Relaxed structures from a DFT study of an ordered monolayer of the alcohol C8H18O (R-OH → RO* + ½ H2, R = octyl) on bare Rh(111)

They can include metastable forms, forms that only their symmetry keeps from distorting, and reference structures, such as a clean host or a free molecule. Many lattices were held, and may come from another functional. Learned potentials proposed many of the starting structures, and made any amorphous part.

A slab (8 C, 17 H, 1 O and 12 Rh atoms), relaxed in rev-vdW-DF2 with the first 6 atoms held:
38
Lattice="0 4.6394 0 -4.0178 -2.3197 0 0 0 36" pbc="T T F"
Rh -1.339 -0.773 1
Rh -2.679 1.546 1
Rh 0 1.546 1
Rh -2.679 -1.547 3.187
Rh -1.339 0.773 3.187
Rh 0 3.093 3.187
Rh -4.004 2.321 5.324
Rh -2.673 0.018 5.389
Rh -1.318 2.307 5.387
Rh -1.326 3.867 7.478
Rh -4.014 -0.804 7.583
Rh -2.696 1.563 7.591
O -3.436 -1.971 9.246
H -1.69 -0.938 9.831
C -2.608 -1.403 10.268
H -3.191 -0.585 10.735
H -1.469 1.507 10.905
C -2.234 2.194 11.313
H -3.132 1.583 11.517
H -0.855 3.456 12.421
C -1.764 2.854 12.61
H -2.534 -1.059 12.936
H -0.672 1.195 13.498
C -1.503 1.879 13.758
H -2.392 1.233 13.897
H -0.29 3.224 14.95
C -1.199 2.601 15.071
H -2.02 3.315 15.281
H -0.173 0.99 16.106
C -1.026 1.676 16.275
H -1.919 1.027 16.367
H -3.937 0.753 17.502
C -0.823 2.44 17.584
H -1.666 3.142 17.723
H -3.861 -1.471 18.716
C -0.707 1.53 18.806
H -1.608 0.903 18.921
H -0.582 2.11 19.733

A slab (8 C, 17 H, 1 O and 12 Rh atoms), relaxed in rev-vdW-DF2 with the first 6 atoms held:
38
Lattice="0 4.6394 0 -4.0178 -2.3197 0 0 0 36" pbc="T T F"
Rh -1.339 -0.773 1
Rh -2.679 1.546 1
Rh 0 1.546 1
Rh -2.679 -1.547 3.187
Rh -1.339 0.773 3.187
Rh 0 3.093 3.187
Rh -2.672 -0.002 5.345
Rh -3.998 2.309 5.371
Rh -1.342 2.308 5.376
Rh -4 -0.766 7.493
Rh -1.311 3.876 7.533
Rh -2.65 1.545 7.62
H -1.372 -0.425 9.485
O -2.408 1.424 9.582
H -3.064 -0.489 10.109
C -2.157 0.162 10.115
H -0.62 0.874 11.426
C -1.559 0.3 11.512
H -0.582 3.02 11.646
H -2.258 0.915 12.107
C -1.3 3.623 12.229
H -2.235 3.035 12.269
H -3.855 2.127 13.592
C -0.774 3.859 13.645
H -3.802 -0.362 13.942
H -1.493 -0.143 14.193
H -1.454 2.005 14.513
C -0.522 2.597 14.461
H -3.117 1.171 15.824
C -0.035 2.902 15.877
H -3.066 -1.299 16.249
H -0.771 3.556 16.38
C -3.818 -0.654 16.737
H -0.73 1.071 16.773
C -3.37 -0.323 18.16
H -2.43 0.255 18.159
H -0.111 2.603 18.683
H -3.201 -1.235 18.755

A slab (8 C, 17 H, 1 O and 12 Rh atoms), relaxed in rev-vdW-DF2 with the first 6 atoms held:
38
Lattice="0 4.6394 0 -4.0178 -2.3197 0 0 0 36" pbc="T T F"
Rh -1.339 -0.773 1
Rh -2.679 1.546 1
Rh 0 1.546 1
Rh -2.679 -1.547 3.187
Rh -1.339 0.773 3.187
Rh 0 3.093 3.187
Rh -4.003 2.322 5.327
Rh -2.666 0.022 5.386
Rh -1.311 2.311 5.385
Rh -1.327 3.867 7.478
Rh -4.012 -0.801 7.582
Rh -2.7 1.555 7.592
O -3.192 -1.83 9.235
H -0.927 -0.47 9.91
C -0.032 0.067 10.305
H -3.075 0.534 10.833
H -0.398 0.986 10.805
C -3.289 1.517 11.294
H -2.311 1.997 11.483
H -0.995 3.179 12.442
C -0.028 3.688 12.614
H -0.287 0.057 12.991
H -3.064 -0.413 13.38
C -3.267 0.627 13.7
H -2.274 1.103 13.822
H -0.963 2.463 14.935
C -3.992 0.63 15.046
H -0.191 3.998 15.332
H -3.015 -1.1 15.918
C -3.218 -0.043 16.178
H -2.225 0.438 16.277
H -0.909 1.835 17.424
C -3.949 0.025 17.519
H -0.168 3.4 17.749
H -2.917 -1.645 18.475
C -3.161 -0.588 18.675
H -2.208 -0.055 18.832
H -3.726 -0.548 19.619

A slab (16 C, 34 H, 2 O and 28 Rh atoms), relaxed in rev-vdW-DF2 with the first 14 atoms held:
80
Lattice="-6.6964 -6.9591 0 4.0178 -2.3197 0 0 0 36" pbc="T T F"
Rh -2.678 -7.732 1
Rh -4.018 -5.413 1
Rh -1.339 -5.413 1
Rh -2.679 -3.093 1
Rh 0 -3.093 1
Rh 2.679 -3.093 1
Rh 1.339 -0.773 1
Rh -5.357 -6.186 3.187
Rh -2.678 -6.186 3.187
Rh 0 -6.186 3.187
Rh -1.339 -3.866 3.187
Rh 1.339 -3.866 3.187
Rh 0 -1.546 3.187
Rh 2.679 -1.546 3.187
Rh -4.019 -6.96 5.333
Rh -2.67 -4.642 5.344
Rh 1.341 -2.316 5.335
Rh -2.698 -9.264 5.415
Rh -1.317 -6.98 5.384
Rh 0.003 -4.64 5.35
Rh -1.31 -2.321 5.386
Rh -1.297 -5.411 7.494
Rh -2.657 -3.136 7.498
Rh 1.292 -0.746 7.489
Rh -2.71 -7.719 7.596
Rh -4.002 -5.429 7.581
Rh 0.027 -3.093 7.587
Rh 2.648 -3.072 7.601
O -3.162 -6.466 9.233
O 1.321 -3.069 9.269
H -2.562 -2.836 9.608
H -4.989 -7.341 9.797
C 1.353 -4.175 10.168
C -4.065 -6.905 10.256
H -0.772 -4.417 10.403
H -3.196 -8.84 10.605
H -4.383 -6.004 10.817
H 2.275 -4.084 10.775
C 0.116 -4.255 11.047
C -3.442 -7.932 11.188
H -3.691 -4.029 11.528
H -2.496 -7.533 11.598
H -0.025 -3.286 11.563
H 1.305 -1.593 11.867
C 0.248 -5.384 12.068
C -4.423 -8.259 12.315
H -1.864 -5.564 12.533
H -2.819 -2.949 12.623
H 2.921 -3.331 12.719
H -4.627 -7.338 12.896
C -0.903 -5.455 13.072
C 2.731 -2.395 13.279
H -4.705 -5.238 13.514
H -0.969 -4.495 13.621
H -2.996 -9.074 13.733
H 0.72 -2.873 13.911
C -0.73 -6.6 14.07
C 1.7 -2.655 14.378
H -2.813 -6.788 14.643
H -3.764 -4.181 14.569
H -1.838 -2.411 14.763
H 1.55 -1.723 14.958
C -1.825 -6.686 15.133
C 2.06 -3.789 15.336
H -5.593 -6.471 15.543
H -1.864 -5.733 15.697
H -0.973 -1.27 15.8
H 0.025 -4.159 15.96
C -1.615 -7.842 16.112
C 1.012 -3.991 16.431
H -4.642 -5.416 16.59
H -3.696 -8.056 16.739
H -2.613 -3.781 16.822
H 0.913 -3.054 17.011
C -2.696 -7.935 17.187
C -2.685 -2.829 17.375
H -2.72 -7.021 17.805
H -2.524 -8.789 17.862
H -1.721 -2.67 17.886
H 0.558 -5.268 18.148

A slab (16 C, 34 H, 2 O and 28 Rh atoms), relaxed in rev-vdW-DF2 with the first 14 atoms held:
80
Lattice="-6.6964 -6.9591 0 4.0178 -2.3197 0 0 0 36" pbc="T T F"
Rh -2.678 -7.732 1
Rh -4.018 -5.413 1
Rh -1.339 -5.413 1
Rh -2.679 -3.093 1
Rh 0 -3.093 1
Rh 2.679 -3.093 1
Rh 1.339 -0.773 1
Rh -5.357 -6.186 3.187
Rh -2.678 -6.186 3.187
Rh 0 -6.186 3.187
Rh -1.339 -3.866 3.187
Rh 1.339 -3.866 3.187
Rh 0 -1.546 3.187
Rh 2.679 -1.546 3.187
Rh -0.004 -4.639 5.334
Rh 1.335 -2.32 5.346
Rh 4.012 -2.319 5.327
Rh -1.355 -6.966 5.375
Rh -4.018 -6.933 5.388
Rh -2.66 -4.643 5.377
Rh -1.364 -2.308 5.421
Rh -1.346 -5.414 7.532
Rh 0 -3.079 7.515
Rh 1.332 -0.774 7.471
Rh -2.715 -7.768 7.606
Rh -4.022 -5.438 7.556
Rh -2.645 -3.055 7.572
Rh 2.698 -3.099 7.607
O -0.004 -6.164 9.01
O 3.419 -2.022 9.278
H 1.487 -1.432 9.877
H -1.132 -4.164 10.247
C 2.478 -1.706 10.312
C -0.169 -6.072 10.43
H -3.711 -6.604 10.647
H -1.054 -6.679 10.692
H 0.577 -4.064 10.7
C -0.354 -4.633 10.883
H -3.297 -4.208 10.905
H 2.333 -2.639 10.897
C -3.74 -7.548 11.225
H -2.708 -7.763 11.557
H -5.71 -7.324 12.093
H -1.718 -2.63 12.241
C -4.663 -7.424 12.442
C -0.759 -4.571 12.356
H -1.687 -5.16 12.496
H -4.384 -5.309 12.821
H -0.05 -2.574 12.816
C -0.988 -3.156 12.887
H 0.009 -5.069 12.978
H 2.073 -1.412 13.017
C -4.329 -6.263 13.378
H -3.282 -6.356 13.725
H -2.292 -8.463 14.239
H 1.589 -3.536 14.31
C -1.487 -3.168 14.332
H -2.429 -3.749 14.382
C -5.259 -6.194 14.589
H -1.061 -6.386 14.949
C -1.718 -1.786 14.94
H -0.773 -1.211 14.923
H -0.763 -3.722 14.96
H -5.177 -7.138 15.164
C -0.963 -7.332 15.518
H -3.929 -5.054 15.862
H -2.939 -7.26 16.383
H 0.814 -4.736 16.374
C 1.765 -4.174 16.372
H 0.863 -2.188 16.406
C -1.89 -7.289 16.733
C 1.556 -2.8 17.007
H -1.553 -2.445 16.992
H -1.741 -5.144 17.113
H 2.508 -2.249 17.078
H -1.784 -8.231 17.303
C -1.624 -6.099 17.654
H 1.138 -2.88 18.023
H -0.598 -6.129 18.056
H -2.318 -6.085 18.509

A slab (16 C, 34 H, 2 O and 28 Rh atoms), relaxed in rev-vdW-DF2 with the first 14 atoms held:
80
Lattice="-6.6964 -6.9591 0 4.0178 -2.3197 0 0 0 36" pbc="T T F"
Rh -2.678 -7.732 1
Rh -4.018 -5.413 1
Rh -1.339 -5.413 1
Rh -2.679 -3.093 1
Rh 0 -3.093 1
Rh 2.679 -3.093 1
Rh 1.339 -0.773 1
Rh -5.357 -6.186 3.187
Rh -2.678 -6.186 3.187
Rh 0 -6.186 3.187
Rh -1.339 -3.866 3.187
Rh 1.339 -3.866 3.187
Rh 0 -1.546 3.187
Rh 2.679 -1.546 3.187
Rh -4.017 -6.955 5.335
Rh -2.681 -4.642 5.332
Rh -1.332 -2.323 5.343
Rh -6.667 -6.961 5.385
Rh -1.359 -6.946 5.416
Rh 0.021 -4.661 5.384
Rh 1.342 -2.321 5.351
Rh -4.065 -5.385 7.491
Rh 0.044 -3.091 7.498
Rh 2.7 -3.137 7.498
Rh -5.331 -7.732 7.586
Rh -2.71 -7.712 7.598
Rh -1.37 -5.401 7.594
Rh -2.663 -3.109 7.578
O -1.819 -4.143 9.229
O -4.04 -7.703 9.265
H 2.794 -2.827 9.614
H -3.646 -5.005 9.805
C 2.684 -1.845 10.17
C -2.715 -4.579 10.258
H 0.558 -2.083 10.388
H -1.866 -6.524 10.588
H -3.095 -8.708 10.783
H -3.019 -3.677 10.825
C 1.44 -1.92 11.038
C -2.09 -5.615 11.178
H 1.649 -4.011 11.533
H 1.297 -0.948 11.548
H -1.132 -5.23 11.574
H -4.032 -6.223 11.89
C 1.563 -3.044 12.067
C -3.055 -5.934 12.321
H -0.549 -3.246 12.522
H 2.51 -2.924 12.628
H -2.4 -7.965 12.711
H -3.244 -5.012 12.904
C 0.407 -3.112 13.064
C -2.583 -7.03 13.276
H 0.656 -5.204 13.548
H 0.322 -2.144 13.596
H -1.608 -6.748 13.717
H -4.579 -7.536 13.934
C 0.593 -4.236 14.084
C -3.598 -7.295 14.388
H 1.572 -4.108 14.585
H -1.488 -4.457 14.653
H 3.634 -2.396 14.784
H -3.758 -6.361 14.962
C -0.505 -4.316 15.144
C -3.204 -8.413 15.352
H -0.221 -6.403 15.624
H -0.569 -3.348 15.679
H -2.223 -8.185 15.809
H 1.472 -1.883 15.987
C -0.273 -5.436 16.159
C 2.454 -1.678 16.453
H 0.718 -5.298 16.629
H -2.349 -5.662 16.801
H -1.104 -1.45 16.865
H -4.369 -7.698 17.024
C -1.35 -5.506 17.242
C 2.817 -2.814 17.407
H -1.388 -4.569 17.823
H -1.162 -6.33 17.949
H -0.238 -0.301 17.909
H 2.051 -2.949 18.188

A slab (8 C, 17 H, 1 O and 16 Rh atoms), relaxed in rev-vdW-DF2 with the first 8 atoms held:
42
Lattice="2.6785 4.6394 0 -5.3571 0 0 0 0 36" pbc="T T F"
Rh -2.679 1.546 1
Rh 0 1.546 1
Rh -1.339 3.866 1
Rh 1.339 3.866 1
Rh -4.018 0.773 3.187
Rh -1.339 0.773 3.187
Rh -2.679 3.093 3.187
Rh 0 3.093 3.187
Rh -0.002 4.638 5.349
Rh -4.016 2.316 5.352
Rh -1.339 2.314 5.352
Rh -2.68 4.614 5.429
Rh 0.009 1.518 7.504
Rh -2.673 1.582 7.504
Rh -1.32 3.878 7.604
Rh 1.319 3.886 7.614
O -0.028 3.896 9.272
H 0.278 1.847 9.684
H -2.12 2.348 10.062
C -0.029 2.804 10.198
C -1.382 2.594 10.856
H 0.758 3.014 10.95
H -1.717 3.539 11.323
H -0.959 0.547 11.4
H -3.395 0.86 11.77
C -1.327 1.47 11.891
C -2.678 1.185 12.548
H -0.586 1.722 12.673
H -3.085 2.124 12.972
H 0.5 3.833 13.235
H -1.977 4.118 13.577
C -2.592 0.133 13.654
C -1.25 4.476 14.332
H -1.863 0.467 14.418
H -4.352 0.778 14.735
H -0.709 2.515 15.064
H -3.217 2.769 15.38
C -1.146 3.451 15.462
C -2.493 3.151 16.118
H -0.433 3.82 16.222
H -2.927 4.062 16.563
H -2.401 2.399 16.918

A slab (8 C, 17 H, 1 O and 16 Rh atoms), relaxed in rev-vdW-DF2 with the first 8 atoms held:
42
Lattice="-2.6785 -4.6394 0 4.0178 -2.3197 0 0 0 36" pbc="T T F"
Rh 1.339 -5.413 1
Rh 0 -3.093 1
Rh 2.679 -3.093 1
Rh 1.339 -0.773 1
Rh -1.339 -3.866 3.187
Rh 1.339 -3.866 3.187
Rh 0 -1.547 3.187
Rh 2.679 -1.547 3.187
Rh -0.001 -4.636 5.344
Rh 1.336 -2.324 5.345
Rh 0 0.001 5.342
Rh 2.66 -4.628 5.426
Rh 0.005 -3.101 7.516
Rh 1.339 -0.781 7.467
Rh 1.346 -5.422 7.604
Rh 2.697 -3.097 7.614
O 0.712 -6.569 9.255
H 1.452 -1.341 9.846
H 0.153 -3.959 9.997
C -0.191 -6.065 10.255
C 0.249 -4.718 10.806
H 1.322 -4.757 11.071
H 2.457 -2.19 11.06
H -1.666 -4.362 11.742
H -0.459 -2.162 11.708
C -0.594 -4.302 12.011
C -0.272 -2.896 12.518
H 0.81 -2.826 12.743
H -0.447 -5.03 12.834
H 1.864 -4.902 13.543
H 3.068 -2.684 13.52
C -1.071 -2.515 13.764
C 3.272 -3.442 14.303
H 0.339 -1.052 14.511
H -0.882 -3.264 14.558
H -0.026 -5.558 15.368
H 1.407 -3.145 15.357
C 2.491 -3.088 15.57
C 2.838 -1.705 16.12
H 2.688 -3.854 16.342
H 1.225 -6.284 16.399
H 2.242 -1.461 17.014

A slab (8 C, 17 H, 1 O and 16 Rh atoms), relaxed in rev-vdW-DF2 with the first 8 atoms held:
42
Lattice="2.6785 4.6394 0 -5.3571 0 0 0 0 36" pbc="T T F"
Rh -2.679 1.546 1
Rh 0 1.546 1
Rh -1.339 3.866 1
Rh 1.339 3.866 1
Rh -4.018 0.773 3.187
Rh -1.339 0.773 3.187
Rh -2.679 3.093 3.187
Rh 0 3.093 3.187
Rh 1.339 2.322 5.345
Rh 0.003 4.638 5.348
Rh 2.677 4.637 5.344
Rh -1.341 2.321 5.463
Rh 1.341 3.864 7.516
Rh -0.014 1.55 7.561
Rh -2.655 1.558 7.583
Rh -1.334 3.835 7.582
O -4.026 0.794 9.024
H 1.93 4.615 10.23
C -4.213 0.947 10.44
H 0.836 1.995 10.614
H -3.234 0.784 10.932
H -2.175 3.592 10.967
C -2.589 4.619 10.958
H 0.466 3.793 12.179
C -0.432 0.375 12.341
H -0.925 1.365 12.267
C 1.261 4.001 12.923
H -4.945 0.511 13.046
H -3.576 3.035 13.085
H -2.575 0.79 14.06
H -1.159 3.241 14.066
C 0.62 4.463 14.23
C -0.37 3.456 14.814
H -1.267 0.037 14.975
H 0.147 2.492 14.991
H -4.213 0.25 15.937
H -2.82 2.694 15.971
C -1.021 3.925 16.116
C -2.011 2.912 16.689
H -1.51 1.957 16.92
H -0.232 4.138 16.861
H -2.475 3.279 17.618
